r2SCAN meta-GGA run on TiTa2Nb2N5 (space group I4/mmm, #139), neutral missing N atom (next to 1 Nb, 4 Ta and 1 Ti), 50 atoms/cell finished: electronic DOS in a window of about ±0.4 eV centered on the Fermi energy = 0.380 states/eV per atom
DFT (PBEsol) run on CuPt-ordered Ga2PAs (space group R3m), (11-20) surface, 7.8 Å film finished: electron affinity χ = 4.14 eV
PBE+D3(BJ) run on FeS (space group P4/nmm, #129), two-dimensional crystal, 3L (remark: doubtful) finished: workfunction = 4.82 eV
DFT (PBEsol) run on HfTiNbN3 (space group I4mm, #107) finished: electronic DOS in a window of about ±0.2 eV centered on the Fermi energy = 0.368 states/eV per atom
r2SCAN+D3(BJ) run on In2Te5 (space group Cmc21, #36), two-dimensional crystal, 1-layer finished: cleavage energy E_cl = 0.30 J/m^2
r2SCAN+rVV10 run on LaRu4P12 (space group Im-3, #204), Ru-site Co, substitution level 1/8 (remark: doubtful) finished: electronic DOS in a window of about ±0.4 eV centered on the Fermi energy = 0.171 states/eV per atom
PBEsol+D3(BJ) run on InAlPSb (space group R3m, #160), (11-20)-oriented surface, t_film = 6.4 Å finished: electron affinity χ = 4.61 eV
PET-MAD-S 1.6 (machine-learned potential) run on bct Sn (space group I4/mmm, #139), (110)-oriented surface, t_film = 15.1 Å finished: surface energy per unit area = 0.35 J/m^2 [expt.: Sn (I41/amd): mean surface energy = 0.685 J/m² (at the melting point)]
DFT (PBE) run on Pd3Mg3Sn2 (space group Pmm2, #25), Sn-site Al (site 2 of 2), 12.5% Al substitution finished: unit-cell edge length a = 4.410 Å, unit cell dimension b = 6.212 Å, c-axis length = 5.321 Å, ⟨d_NN⟩ (dopant site, 12-fold coordination) = 2.880 Å, change in cell volume per atom = -1.260 %
PBE0@PBE run on BaPb3S2O10 (space group Cm, #8) finished: computed energy gap = 5.50 eV
DFT (PBE) run on TiVO4 (space group Cmmm, #65), (010)-oriented surface, t_film = 9.9 Å finished: electronic DOS in a window of about ±0.2 eV centered on the Fermi energy = 0.346 states/eV per atom, electron spin polarization in an energy window around E_F = 99.97 %, highest spin magnetic moment among all atomic sites = 1.348 μB
DFT (PBEsol) run on Ge3Si3N8 (space group Pm), neutral Si vacancy (site 2 of 3), 28-atom cell finished: highest spin magnetic moment among all atomic sites = 0.697 μB